{"formula": "MgInSnBi (110) surface", "sg": "P4mm", "case": "12.2 Å film", "xc": "MGGAC", "D(E) averaged from about 0.2 eV below to about 0.2 eV above EF [states/eV per atom]": 0.418}
{"formula": "PtIn2", "sg": "Fm-3m", "case": "(311) surface, 5.8 Å film", "xc": "DFT (PBEsol)", "D(E) averaged from about 0.2 eV below to about 0.2 eV above EF [states/eV per atom]": 0.639}
{"formula": "BaPtSi3", "sg": "I4mm", "xc": "DFT (PBEsol)", "D(E) averaged from about 0.2 eV below to about 0.2 eV above EF [states/eV per atom]": 0.332}
{"formula": "TaCo6Al5 (010) surface", "sg": "Cmmm", "case": "18.3 Å film", "xc": "hybrid DFT (HSE06)", "D(E) averaged from about 0.2 eV below to about 0.2 eV above EF [states/eV per atom]": 0.305, "spin polarisation near the Fermi level [%]": 9.66, "largest on-site spin moment [μ_B]": 1.437}
{"formula": "V2WSi2 (100) surface", "sg": "P4/mbm", "case": "9.7 Å film", "xc": "N12", "D(E) averaged from about 0.2 eV below to about 0.2 eV above EF [states/eV per atom]": 0.782}
{"formula": "Pt2NiAg (110) surface", "sg": "P4/mmm", "case": "3.9 Å film", "xc": "DFT (r2SCAN)", "D(E) averaged from about 0.2 eV below to about 0.2 eV above EF [states/eV per atom]": 0.967, "spin polarisation near the Fermi level [%]": -58.66, "largest on-site spin moment [μ_B]": 1.196}
{"formula": "VIr2Al8 (001) surface", "sg": "Immm", "case": "16.6 Å film", "xc": "DFT (r2SCAN)", "D(E) averaged from about 0.2 eV below to about 0.2 eV above EF [states/eV per atom]": 0.347}
{"formula": "Sr3Au2Ga4 (010) surface", "sg": "C2/m", "case": "6.7 Å film", "xc": "DFT (r2SCAN)", "D(E) averaged from about 0.2 eV below to about 0.2 eV above EF [states/eV per atom]": 0.597}
{"formula": "Zr3Zn4In2 (010) surface", "sg": "C2/m", "case": "8.8 Å film", "xc": "DFT (PBEsol)", "D(E) averaged from about 0.2 eV below to about 0.2 eV above EF [states/eV per atom]": 0.804}
{"formula": "RhNi2Al3 (110) surface", "sg": "P4/mmm", "case": "12.3 Å film", "xc": "DFT (r2SCAN)", "D(E) averaged from about 0.2 eV below to about 0.2 eV above EF [states/eV per atom]": 0.454}
{"formula": "MnFe2 (001) surface", "sg": "Fmmm", "case": "17.9 Å film", "xc": "DFT (r2SCAN)", "D(E) averaged from about 0.2 eV below to about 0.2 eV above EF [states/eV per atom]": 0.879, "spin polarisation near the Fermi level [%]": 31.68, "largest on-site spin moment [μ_B]": 2.620}
{"formula": "Y6ZnSe5", "sg": "C2/m", "case": "(010) surface, 6.1 Å film", "xc": "hybrid DFT (HSE06)", "D(E) averaged from about 0.2 eV below to about 0.2 eV above EF [states/eV per atom]": 0.455}
{"formula": "Y6In2C (111) surface", "sg": "Fm-3m", "case": "11.2 Å film", "xc": "DFT (r2SCAN)", "D(E) averaged from about 0.2 eV below to about 0.2 eV above EF [states/eV per atom]": 0.644}
{"formula": "SmRu2Si2", "sg": "I4/mmm", "xc": "DFT (r2SCAN)", "D(E) averaged from about 0.2 eV below to about 0.2 eV above EF [states/eV per atom]": 0.993, "spin polarisation near the Fermi level [%]": 51.31, "largest on-site spin moment [μ_B]": 5.500}
{"formula": "TaWMo2P4", "sg": "P3m1", "xc": "DFT (r2SCAN)", "D(E) averaged from about 0.2 eV below to about 0.2 eV above EF [states/eV per atom]": 0.393}
{"formula": "Zr3RhCo2Ga3", "case": "film, in (10-10) orientation,, about 12 Å thick (on the ordered crystal's own axes), with Fe for the outermost Co", "xc": "hybrid DFT (HSE06)", "D(E) averaged from about 0.2 eV below to about 0.2 eV above EF [states/eV per atom]": 0.603}
{"formula": "Au3SnSb2", "sg": "I4/mmm", "xc": "DFT (r2SCAN)", "D(E) averaged from about 0.2 eV below to about 0.2 eV above EF [states/eV per atom]": 0.383}
{"formula": "Ti2TaNbO8", "sg": "Immm", "case": "(001) surface, 10.1 Å film", "xc": "hybrid DFT (HSE06)", "D(E) averaged from about 0.2 eV below to about 0.2 eV above EF [states/eV per atom]": 0.072, "spin polarisation near the Fermi level [%]": 57.32, "largest on-site spin moment [μ_B]": 0.653}
{"formula": "Ta4VMo", "sg": "P4/mmm", "xc": "r2SCAN+SOC", "D(E) averaged from about 0.2 eV below to about 0.2 eV above EF [states/eV per atom]": 1.159}
{"formula": "ZrPd2Zn2", "case": "(100) film, about 11 Å thick (on the ordered crystal's own axes), with Ni for the outermost Pd", "xc": "hybrid DFT (HSE06)", "D(E) averaged from about 0.2 eV below to about 0.2 eV above EF [states/eV per atom]": 0.563}
{"formula": "Mg3RhAg2 (10-10) surface", "sg": "P-3m1", "case": "3.9 Å film", "xc": "HISS", "D(E) averaged from about 0.2 eV below to about 0.2 eV above EF [states/eV per atom]": 0.270}
{"formula": "CaPd2Sn", "sg": "Pna21", "case": "(100) surface, 11.2 Å film", "xc": "BEEF-vdW", "D(E) averaged from about 0.2 eV below to about 0.2 eV above EF [states/eV per atom]": 0.569}
{"formula": "BaPd2Ge (11-20) surface", "sg": "P63/mmc", "case": "10.9 Å film", "xc": "vdW-DF3-opt1", "remark": "doubtful", "D(E) averaged from about 0.2 eV below to about 0.2 eV above EF [states/eV per atom]": 0.678}
{"formula": "Y3AuZn2", "sg": "P-3m1", "xc": "DFT (r2SCAN)", "D(E) averaged from about 0.2 eV below to about 0.2 eV above EF [states/eV per atom]": 0.645}
{"formula": "SrInSn4", "sg": "Immm", "case": "(010) surface, 14.0 Å film", "xc": "DFT (PBEsol)", "D(E) averaged from about 0.2 eV below to about 0.2 eV above EF [states/eV per atom]": 0.464}
{"formula": "ScAuZnAl", "sg": "F-43m", "xc": "DFT (r2SCAN)", "D(E) averaged from about 0.2 eV below to about 0.2 eV above EF [states/eV per atom]": 0.272, "average vF [10⁵ m/s]": 8.802}
{"formula": "Sr2In3Bi2 (100) surface", "sg": "C2/m", "case": "5.6 Å film", "xc": "DFT (PBEsol)", "D(E) averaged from about 0.2 eV below to about 0.2 eV above EF [states/eV per atom]": 0.372}
{"formula": "ScHf2NiCu2Al3 (010) surface", "sg": "Amm2", "case": "5.6 Å film", "xc": "DFT (PBEsol)", "D(E) averaged from about 0.2 eV below to about 0.2 eV above EF [states/eV per atom]": 1.024}
{"formula": "Ti7Cr6 (10-11) surface", "sg": "R-3m", "case": "12.3 Å film", "xc": "DFT (LDA)", "D(E) averaged from about 0.2 eV below to about 0.2 eV above EF [states/eV per atom]": 1.199}
{"formula": "AgZn4 (110) surface", "sg": "C2/m", "case": "10.5 Å film", "xc": "HSEsol", "D(E) averaged from about 0.2 eV below to about 0.2 eV above EF [states/eV per atom]": 0.247}
{"formula": "Ca3Ag2Ge4 (010) surface", "sg": "C2/m", "case": "4.4 Å film", "xc": "hybrid DFT (HSE06)", "D(E) averaged from about 0.2 eV below to about 0.2 eV above EF [states/eV per atom]": 0.463}
{"formula": "ZrTe2", "sg": "P63mc", "case": "sheet, 1 layer", "xc": "DFT (LDA)", "D(E) averaged from about 0.2 eV below to about 0.2 eV above EF [states/eV per atom]": 0.320}